Relaxed structures from a DFT study of Ge on As's site at the perfect screw dislocation in GaAs (F-43m)

They can include metastable forms and reference structures, such as a clean host or a free molecule. Learned potentials proposed many of the starting structures, and made any amorphous part.

The defect in the dipole's cell (As287Ga288Ge, charge -1), relaxed in r2SCAN:
576
Lattice="21.2493 -19.6576 2.0034 20.655 19.6576 -2.0062 0 0 16.0337" pbc="T T T"
Ga 30.105 10.234 -0.971
As 27.775 9.467 -0.755
Ga 13.84 6.89 -0.675
As 13.843 9.342 -0.743
As 25.465 6.184 -0.564
Ga 16.155 10.179 -0.595
Ga 23.124 10.263 -0.567
As 16.154 12.633 -0.559
Ga 25.429 13.56 -0.593
As 18.512 6.123 -0.503
Ga 20.823 6.964 -0.486
As 20.811 9.421 -0.528
As 23.114 12.72 -0.506
Ga 18.461 13.475 -0.472
Ga 18.543 3.67 -0.359
As 18.44 15.929 -0.325
Ga 20.737 16.785 -0.295
Ga 40.727 0.401 0.026
As 20.661 19.234 -0.03
Ga 5.788 0.486 0.112
Ga 29.982 0.544 0.317
As 25.723 -3.644 0.38
Ga 14.122 -2.955 0.38
As 5.688 2.925 0.384
Ga 35.974 3.605 0.434
Ga 28.071 -2.822 0.549
As 33.668 2.731 0.608
Ga 8.003 3.7 0.619
As 11.852 -3.882 0.692
As 8.01 6.164 0.732
As 30.402 -6.963 0.841
Ga 11.81 -6.297 0.772
Ga 31.285 6.954 0.907
As 10.335 9.4 0.984
As 31.29 9.413 0.983
As 9.459 -6.968 1.119
Ga 10.331 6.944 1.063
Ga 32.703 -6.141 1.195
As 28.94 6.253 1.216
Ga 12.664 10.179 1.211
As 32.702 -3.663 1.302
As 12.729 2.783 1.331
Ga 28.95 3.828 1.293
Ga 26.615 10.281 1.293
As 15.019 6.091 1.376
Ga 24.303 7 1.449
As 17.325 9.378 1.427
As 24.296 9.456 1.421
As 26.615 12.743 1.364
Ga 14.974 13.45 1.429
Ga 7.04 -2.765 1.528
Ga 15.033 3.633 1.522
As 21.992 6.155 1.526
Ga 17.333 6.923 1.477
Ga 19.637 10.218 1.476
As 19.625 12.673 1.527
Ga 21.933 13.516 1.523
As 4.739 -3.637 1.585
Ga 35.026 -2.937 1.575
As 26.66 2.909 1.575
As 10.712 -0.567 1.659
As 19.713 2.85 1.681
Ga 22.017 3.698 1.666
As 21.899 15.969 1.681
As 34.884 -0.488 1.912
Ga 12.947 0.369 1.917
Ga 26.613 0.437 1.89
As 17.505 -0.454 2.023
As 24.342 -0.4 1.98
Ga 2.282 0.441 2.004
Ga 19.8 0.401 1.969
Ga 37.206 0.371 2.007
As 6.957 -0.33 2.095
As 20.005 -16.807 2.293
Ga 22.306 -15.952 2.307
As 22.195 -3.691 2.283
Ga 17.57 -2.905 2.273
Ga 24.504 -2.846 2.315
As 22.281 -13.5 2.443
As 19.921 -6.989 2.44
Ga 22.233 -6.144 2.442
As 15.268 -3.752 2.402
As 37.166 2.813 2.389
Ga 4.533 3.735 2.406
Ga 17.622 -12.745 2.492
Ga 24.592 -12.661 2.516
As 17.617 -10.286 2.542
As 24.589 -10.207 2.544
Ga 19.931 -9.444 2.49
Ga 15.279 -6.206 2.538
As 15.307 -13.586 2.592
As 26.92 -6.91 2.598
Ge 29.262 -3.62 2.615
Ga 10.611 -2.913 2.611
Ga 26.901 -9.354 2.676
As 9.176 3.014 2.721
Ga 32.471 3.635 2.748
Ga 12.964 -9.477 2.759
As 12.968 -7.027 2.773
Ga 29.248 -6.045 2.771
As 32.475 6.103 2.838
Ga 30.02 0.597 2.93
Ga 30.11 10.249 3.04
Ga 9.076 0.61 3.067
As 11.524 6.107 3.137
As 33.915 -7.029 3.199
Ga 8.288 -6.098 3.188
Ga 11.526 3.642 3.229
As 30.125 3.009 3.253
Ga 13.842 6.919 3.337
Ga 27.781 7.01 3.276
As 13.832 9.379 3.268
As 27.782 9.467 3.27
As 8.314 -3.627 3.361
Ga 31.499 -2.936 3.363
As 25.466 6.19 3.448
Ga 16.151 10.191 3.413
Ga 23.121 10.255 3.441
As 16.143 12.647 3.448
Ga 25.426 13.551 3.408
As 18.506 6.112 3.504
Ga 20.818 6.957 3.52
As 20.808 9.413 3.478
As 23.113 12.711 3.499
Ga 18.453 13.484 3.538
As 36.219 -3.754 3.567
Ga 3.543 -2.831 3.649
As 16.22 2.809 3.585
Ga 18.532 3.656 3.65
Ga 25.491 3.734 3.564
Ga 38.517 -2.907 3.696
As 23.187 2.887 3.689
As 18.425 15.94 3.687
Ga 20.725 16.792 3.718
As 38.452 -0.454 3.948
As 27.891 -0.327 3.878
As 3.386 -0.392 3.991
As 20.962 -0.424 3.998
Ga 16.267 0.371 3.966
Ga 23.243 0.435 3.966
Ga 40.743 0.403 4.001
As 20.634 19.241 3.995
As 13.938 -0.483 4.068
Ga 5.653 0.443 4.076
Ga 33.889 0.373 4.064
As 23.48 -16.769 4.287
Ga 18.821 -16 4.329
As 18.736 -3.727 4.291
Ga 21.038 -2.874 4.26
As 31.673 -0.574 4.327
Ga 18.761 -6.18 4.438
As 25.668 -3.63 4.398
Ga 14.078 -2.927 4.388
Ga 27.983 -2.785 4.411
As 5.709 2.91 4.394
As 18.799 -13.542 4.474
As 25.762 -13.471 4.526
Ga 21.111 -12.696 4.456
As 21.103 -10.24 4.497
Ga 23.419 -9.395 4.531
As 16.452 -7.022 4.527
As 23.413 -6.94 4.472
Ga 25.732 -6.088 4.548
Ga 35.982 3.637 4.458
Ga 14.142 -12.763 4.643
Ga 16.456 -9.476 4.564
As 33.682 2.791 4.648
Ga 28.075 -12.647 4.698
As 14.144 -10.31 4.712
As 28.079 -10.198 4.701
As 11.743 -3.662 4.678
Ga 7.998 3.837 4.679
As 30.412 -6.974 4.841
Ga 11.758 -6.147 4.773
As 7.989 6.257 4.756
Ga 30.407 -9.415 4.94
Ga 31.281 6.939 4.908
As 10.343 9.408 4.996
As 31.287 9.401 4.986
As 9.45 -6.945 5.136
Ga 10.337 6.955 5.072
Ga 32.754 -6.289 5.2
As 28.96 6.164 5.239
As 32.806 -3.873 5.268
Ga 12.666 10.187 5.254
Ga 26.603 10.29 5.298
As 12.722 2.733 5.369
Ga 28.955 3.696 5.352
As 15.014 6.072 5.38
As 17.324 9.375 5.43
As 24.291 9.451 5.43
As 26.599 12.743 5.375
Ga 7.06 -2.808 5.501
Ga 15.031 3.608 5.537
As 21.987 6.157 5.533
Ga 17.33 6.916 5.484
Ga 24.298 6.994 5.46
Ga 19.638 10.217 5.482
As 19.63 12.675 5.529
Ga 14.979 13.447 5.453
Ga 21.941 13.521 5.527
As 4.746 -3.653 5.584
Ga 35.067 -2.96 5.591
As 26.637 2.933 5.592
Ga 9.041 0.557 5.673
As 19.712 2.85 5.686
Ga 22.016 3.702 5.669
As 21.912 15.977 5.681
As 35.139 -0.507 5.936
Ga 19.783 0.399 5.946
Ga 26.743 0.49 5.858
As 17.499 -0.462 5.97
As 6.832 -0.387 6.025
As 24.438 -0.379 5.988
Ga 2.274 0.441 6.05
Ga 37.376 0.376 6.02
Ga 12.852 0.329 6.132
As 20.006 -16.807 6.296
Ga 22.307 -15.957 6.31
As 22.195 -3.681 6.308
Ga 17.56 -2.91 6.267
Ga 24.498 -2.825 6.343
As 22.286 -13.502 6.449
As 15.26 -3.762 6.383
As 37.194 2.812 6.39
Ga 4.53 3.734 6.388
Ga 17.629 -12.731 6.504
Ga 24.598 -12.657 6.524
Ga 19.936 -9.436 6.502
As 19.927 -6.981 6.454
Ga 15.276 -6.215 6.533
Ga 22.241 -6.137 6.453
As 15.317 -13.563 6.613
As 17.623 -10.275 6.556
As 24.591 -10.204 6.551
As 26.905 -6.92 6.599
As 29.223 -3.651 6.592
Ga 12.959 -9.482 6.733
Ga 26.911 -9.376 6.675
As 12.958 -7.027 6.72
As 9.171 2.87 6.653
Ga 29.232 -6.105 6.772
Ga 10.609 -3.014 6.825
Ga 32.432 3.641 6.786
As 31.65 -0.593 6.908
As 32.458 6.107 6.853
Ga 30.105 10.234 7.046
As 10.696 -0.589 7.082
As 11.511 6.098 7.141
Ga 8.267 -6.106 7.209
Ga 31.558 -3.025 7.159
Ga 11.482 3.638 7.205
As 33.914 -7.02 7.268
As 30.123 2.868 7.335
Ga 13.842 6.889 7.342
Ga 27.772 7.02 7.251
As 13.846 9.341 7.272
As 27.775 9.468 7.262
As 8.271 -3.649 7.402
Ga 16.158 10.178 7.421
Ga 23.124 10.263 7.449
Ga 25.43 13.56 7.424
As 18.513 6.123 7.513
As 25.464 6.188 7.457
Ga 20.823 6.964 7.53
As 20.812 9.421 7.488
As 16.156 12.633 7.457
As 23.115 12.72 7.51
Ga 18.463 13.476 7.545
As 36.216 -3.758 7.605
Ga 3.56 -2.823 7.649
As 16.244 2.815 7.601
Ga 25.482 3.732 7.604
Ga 38.512 -2.908 7.721
As 23.176 2.889 7.696
Ga 18.543 3.67 7.657
As 18.441 15.93 7.692
Ga 20.739 16.785 7.722
Ga 33.798 0.323 7.859
Ga 23.231 0.436 7.942
As 38.45 -0.46 8.021
As 3.485 -0.379 8.003
As 20.933 -0.419 7.992
As 27.785 -0.394 7.96
Ga 16.43 0.379 7.971
Ga 40.729 0.403 8.043
As 20.662 19.235 7.987
As 14.188 -0.506 8.056
Ga 5.788 0.486 8.128
As 23.473 -16.765 8.299
Ga 18.835 -15.988 8.338
As 18.715 -3.721 8.3
Ga 21.017 -2.869 8.271
Ga 29.993 0.549 8.319
Ga 18.751 -6.176 8.447
As 25.7 -3.653 8.402
Ga 14.122 -2.956 8.397
As 5.688 2.925 8.4
Ga 35.976 3.607 8.45
As 18.809 -13.535 8.481
As 25.765 -13.469 8.537
Ga 21.118 -12.693 8.462
As 21.109 -10.239 8.504
Ga 23.423 -9.398 8.541
As 16.439 -7.015 8.538
As 23.414 -6.944 8.482
Ga 28.024 -2.82 8.492
Ga 16.445 -9.472 8.574
Ga 25.732 -6.107 8.565
As 33.671 2.733 8.623
Ga 8.004 3.699 8.635
Ga 14.129 -12.747 8.655
Ga 28.073 -12.626 8.741
As 14.123 -10.283 8.722
As 28.079 -10.178 8.728
As 11.852 -3.882 8.709
As 8.01 6.164 8.749
Ga 11.81 -6.297 8.789
Ga 30.414 -9.408 8.948
As 30.406 -6.948 8.855
Ga 31.285 6.954 8.924
As 10.338 9.399 9.001
As 31.289 9.413 9
As 9.458 -6.968 9.136
Ga 10.332 6.94 9.08
Ga 32.713 -6.147 9.217
As 28.939 6.252 9.234
Ga 12.668 10.173 9.228
As 32.697 -3.662 9.312
As 12.73 2.781 9.347
Ga 28.95 3.828 9.311
Ga 26.615 10.282 9.31
As 15.02 6.089 9.392
As 17.327 9.377 9.443
As 24.295 9.459 9.439
As 26.615 12.744 9.38
Ga 14.981 13.448 9.447
Ga 7.041 -2.765 9.544
Ga 15.033 3.632 9.538
As 21.992 6.156 9.543
Ga 17.335 6.921 9.493
Ga 24.302 7.002 9.468
Ga 19.639 10.217 9.493
As 19.627 12.672 9.543
Ga 21.935 13.516 9.539
As 4.74 -3.637 9.601
Ga 35.028 -2.93 9.601
As 26.662 2.904 9.595
As 10.712 -0.568 9.676
As 19.712 2.851 9.699
Ga 22.016 3.699 9.685
As 21.902 15.969 9.696
As 34.886 -0.484 9.925
Ga 12.947 0.367 9.934
Ga 26.612 0.431 9.914
As 17.504 -0.453 10.041
As 24.341 -0.398 9.999
Ga 2.283 0.441 10.021
Ga 19.798 0.403 9.988
Ga 37.211 0.372 10.024
As 6.957 -0.33 10.112
As 20.007 -16.805 10.31
Ga 22.309 -15.95 10.324
As 22.197 -3.691 10.304
Ga 17.567 -2.905 10.293
Ga 24.503 -2.84 10.343
As 15.266 -3.752 10.42
As 37.166 2.814 10.405
Ga 4.534 3.735 10.423
As 22.284 -13.496 10.46
Ga 17.623 -12.743 10.509
Ga 24.596 -12.657 10.533
Ga 19.933 -9.443 10.508
As 19.922 -6.987 10.457
Ga 22.235 -6.143 10.461
As 15.308 -13.584 10.609
As 17.619 -10.285 10.559
As 24.595 -10.2 10.562
As 26.913 -6.901 10.62
Ga 15.278 -6.206 10.555
As 29.268 -3.628 10.634
Ga 10.611 -2.913 10.628
Ga 26.91 -9.355 10.694
As 9.176 3.013 10.737
Ga 12.964 -9.477 10.777
As 12.967 -7.027 10.79
Ga 29.249 -6.097 10.802
Ga 32.473 3.633 10.762
Ga 30.025 0.599 10.923
As 32.474 6.101 10.855
Ga 9.076 0.609 11.083
Ga 30.11 10.249 11.057
As 33.921 -7.034 11.217
Ga 8.288 -6.098 11.205
Ga 11.527 3.638 11.245
As 11.526 6.103 11.152
As 30.126 3.006 11.27
Ga 27.78 7.01 11.293
As 13.835 9.376 11.284
As 27.782 9.467 11.287
As 8.314 -3.627 11.378
Ga 31.565 -2.919 11.381
Ga 13.844 6.916 11.353
Ga 16.154 10.188 11.429
Ga 25.426 13.551 11.425
As 18.505 6.112 11.522
As 25.466 6.189 11.464
Ga 20.817 6.957 11.537
As 20.808 9.414 11.496
Ga 23.121 10.256 11.459
As 16.147 12.644 11.464
As 23.113 12.712 11.517
As 36.222 -3.755 11.586
As 16.219 2.809 11.603
Ga 25.491 3.732 11.582
Ga 18.456 13.483 11.554
Ga 38.52 -2.907 11.713
Ga 3.545 -2.831 11.664
As 23.187 2.887 11.706
Ga 18.531 3.656 11.668
As 18.432 15.939 11.701
Ga 20.729 16.792 11.733
As 27.908 -0.339 11.897
As 38.453 -0.454 11.966
As 3.386 -0.392 12.008
As 20.962 -0.424 12.015
Ga 16.266 0.371 11.984
Ga 23.244 0.435 11.989
Ga 40.744 0.403 12.019
As 20.635 19.24 12.012
As 13.937 -0.484 12.086
Ga 5.653 0.442 12.092
Ga 33.891 0.362 12.078
As 23.48 -16.768 12.304
Ga 18.822 -15.999 12.346
As 18.737 -3.727 12.309
Ga 21.039 -2.874 12.281
As 31.659 -0.573 12.34
As 25.694 -3.636 12.41
Ga 14.076 -2.928 12.406
As 5.709 2.909 12.41
As 18.799 -13.542 12.491
As 25.762 -13.47 12.544
Ga 21.112 -12.695 12.474
As 21.105 -10.239 12.514
As 16.452 -7.022 12.544
As 23.413 -6.939 12.49
Ga 18.761 -6.18 12.456
Ga 28.006 -2.779 12.479
Ga 35.979 3.63 12.475
Ga 16.455 -9.477 12.581
Ga 23.422 -9.395 12.55
Ga 25.733 -6.095 12.583
Ga 14.142 -12.764 12.66
Ga 28.077 -12.649 12.715
As 14.144 -10.311 12.729
As 28.078 -10.199 12.722
As 11.742 -3.662 12.695
As 33.676 2.781 12.664
Ga 7.998 3.835 12.695
Ga 11.757 -6.147 12.79
As 7.988 6.255 12.773
As 30.412 -6.969 12.872
Ga 31.28 6.937 12.925
Ga 30.406 -9.421 12.953
As 10.343 9.403 13.007
As 31.286 9.4 13.002
Ga 10.337 6.951 13.084
As 9.449 -6.945 13.153
Ga 32.765 -6.299 13.218
As 32.804 -3.885 13.3
As 28.96 6.162 13.255
Ga 12.666 10.183 13.269
Ga 26.603 10.29 13.315
As 12.722 2.733 13.386
Ga 28.956 3.694 13.372
As 15.014 6.072 13.397
As 17.324 9.375 13.447
As 24.291 9.451 13.447
As 26.599 12.743 13.392
Ga 7.06 -2.808 13.518
Ga 17.329 6.916 13.501
Ga 24.297 6.994 13.476
Ga 19.638 10.217 13.499
As 19.63 12.674 13.547
Ga 14.98 13.444 13.467
Ga 21.941 13.521 13.544
As 4.746 -3.653 13.601
Ga 35.072 -2.962 13.61
As 26.64 2.923 13.603
Ga 15.03 3.608 13.554
As 21.987 6.156 13.55
Ga 9.04 0.558 13.69
As 19.712 2.85 13.703
Ga 22.016 3.702 13.687
As 21.912 15.977 13.698
Ga 26.753 0.481 13.889
As 17.499 -0.462 13.987
As 35.134 -0.511 13.956
As 6.832 -0.387 14.042
As 24.443 -0.383 14.004
Ga 19.783 0.399 13.963
Ga 37.374 0.373 14.037
Ga 12.852 0.329 14.149
Ga 2.274 0.441 14.066
As 20.005 -16.808 14.313
Ga 22.307 -15.958 14.327
As 22.211 -3.681 14.318
Ga 17.56 -2.91 14.284
As 15.26 -3.762 14.4
Ga 24.522 -2.83 14.371
As 37.192 2.809 14.407
Ga 4.529 3.732 14.404
As 22.286 -13.503 14.467
Ga 17.627 -12.734 14.52
Ga 24.597 -12.658 14.542
Ga 19.936 -9.436 14.519
As 19.927 -6.981 14.47
Ga 15.276 -6.215 14.55
Ga 22.241 -6.136 14.474
As 15.314 -13.569 14.63
As 17.622 -10.277 14.573
As 24.59 -10.205 14.57
As 26.903 -6.923 14.627
As 29.209 -3.644 14.61
Ga 26.91 -9.378 14.699
As 12.958 -7.028 14.737
As 9.171 2.87 14.67
Ga 12.959 -9.483 14.75
Ga 29.228 -6.102 14.805
Ga 10.609 -3.014 14.842
Ga 32.427 3.638 14.806
As 31.642 -0.6 14.936
As 32.457 6.105 14.869
As 10.696 -0.589 15.099
Ga 8.267 -6.106 15.226
Ga 31.556 -3.032 15.191
Ga 11.481 3.64 15.222
As 11.509 6.1 15.157
As 33.914 -7.026 15.287
Ga 27.772 7.019 15.268
As 8.271 -3.649 15.419
As 30.121 2.862 15.353
As 36.225 -3.763 15.618
As 16.243 2.816 15.619
Ga 25.485 3.728 15.617
Ga 38.517 -2.911 15.733
Ga 3.56 -2.823 15.666
As 23.178 2.887 15.71
Ga 33.794 0.318 15.882
As 38.448 -0.463 16.038
As 3.485 -0.379 16.02
As 20.935 -0.42 16.006
As 27.782 -0.406 15.974
Ga 16.43 0.379 15.987
Ga 23.234 0.433 15.958
As 14.188 -0.505 16.073
As 23.472 -16.767 16.316
As 18.72 -3.721 16.313
Ga 21.024 -2.871 16.281
Ga 18.833 -15.99 16.355
As 18.806 -13.538 16.498
Ga 21.116 -12.695 16.479
As 21.107 -10.241 16.521
As 23.413 -6.944 16.499
Ga 18.751 -6.176 16.463
As 25.763 -13.471 16.555
Ga 16.445 -9.472 16.59
Ga 23.421 -9.397 16.559
As 16.439 -7.015 16.554
Ga 25.73 -6.097 16.595
Ga 14.128 -12.749 16.672
As 14.123 -10.285 16.738
As 28.077 -10.182 16.747
Ga 28.071 -12.627 16.758
Ga 30.414 -9.412 16.957
